First-principles data

| Crystal | Space group | System | Theory | Remark | Formation energy from the elements [eV/atom] | measured |
|---|---|---|---|---|---|---|
| Sn3SeTe2 | P-3m1 | P3m1 order with 17% unlike pairs | SOGGA | - | -0.3 | - |
| C2H8Cl2N4Se2Zn | P-1 | - | TM | doubtful: it includes the strain energy of another functional's geometry | -0.3 | - |
| BaSrZn₂ | No. 160 | - | DFT-PBEsol | - | -0.2 | - |
| NbSeS | No. 6 | - | PET-OMat-S (machine-learned potential) | doubtful: it includes the strain energy of another functional's geometry | -0.9 | - |
| Mg3Zn3Se5Te | P3m1 | - | DFT-r2SCAN | - | -1.1 | - |
| Zr₄NiPtGe₂Si₂ | No. 8 | - | PET-OMat-S (machine-learned potential) | - | -0.9 | - |
| Ca₄SnGeTe₆ | No. 12 | - | revTPSS | doubtful: it includes the strain energy of another functional's geometry | -1.2 | - |
| AuGaSTe | No. 160 | - | r2SCAN+D3(BJ) | - | -0.2 | - |
| MoCo₃Si₂ | No. 123 | - | DFT-r2SCAN | - | -0.3 | - |
| MgCd3Zn2Se6 | P3m1 | - | PET-OMAD-S+D3(BJ) (machine-learned potential) | - | -0.6 | - |
| Pb₄SnSe₂Te₃ | No. 44 | - | DFT-r2SCAN | - | -0.5 | - |
| Mg2Hg2Zn3CdS8 | Pm | - | PET-OMAD-S (machine-learned potential) | - | -0.8 | - |
| In2BP2As | I-4m2 | - | DFT-r2SCAN | - | 0.0 | - |
| Mn3Pt12Cu | P4/mmm | - | rev-vdW-DF2 | doubtful: it includes the strain energy of another functional's geometry | -0.3 | - |
| FeCo₂PdN | No. 123 | - | DFT-PBEsol | - | -0.1 | - |
| TaMo3SSe7 | Pm | - | vdW-DF2 | - | -0.6 | - |
| Cd₃Be₅S₄Se₄ | No. 156 | - | MACE-MPA-0 (machine-learned potential) | - | -0.7 | - |
| VPt | No. 221 | - | DFT-PBEsol | - | -0.2 | - |
| Au4Zn | I4/mmm | - | DFT-PBEsol | - | -0.1 | - |
| NbMo | No. 12 | - | DFT-HSE06 | - | -0.1 | - |
| InGa6Sb3As4 | R3m | - | SevenNet-l3i5 (machine-learned potential) | - | -0.2 | - |
| Al₃N₂P | No. 36 | - | DFT-PBEsol | - | -1.1 | - |
| HfSbTe₄ | No. 12 | - | RPA@r2SCAN | - | -0.5 | - |
| Fe₅Ga₂Si | No. 139 | - | DFT-r2SCAN | doubtful: it includes the strain energy of another functional's geometry | 0.0 | - |
| Hf₅In | No. 65 | - | DFT-PBEsol | - | -0.1 | - |
| CrRu₅ | No. 189 | - | PET-OMat-S (machine-learned potential) | - | 0.0 | - |
| PdTe | No. 216 | - | MS2 | - | -0.1 | PdTe (P63/mmc): formation enthalpy -9 kcal/mol (298 K) |
| In3SiSn4 | Cmmm | - | AM05 | doubtful: it includes the strain energy of another functional's geometry | 0.1 | - |
| NbRh₂Fe | No. 123 | - | rVV10 | - | -0.2 | - |
| ScTiCu | No. 65 | - | DFT-HSE06 | doubtful | 0.0 | - |
| Cd3Zn2Te5 | Cm | - | DFT-PBEsol | - | -0.4 | - |
| Al₈AsPS₄ | No. 38 | - | DFT-r2SCAN | - | -0.4 | - |